With rev-vdW-DF2, we obtain for Rh(C$_2$H$_5$)Cl$_2$ on the Al/Rh-terminated (110) surface of RhAl a shortest Rh–Al bond length between adsorbate and surface of 2.44 angstrom, a shortest bond from adsorbate Rh to surface Rh of 2.90 angstrom, a shortest Cl–Rh bond length between adsorbate and surface of 2.42 angstrom, a Rh-C bond length of the adsorbed species of 2.12 angstrom, an internal C-C bond length of the adsorbate of 1.51 angstrom and a Rh-Cl bond length of the adsorbed species of 2.38 angstrom.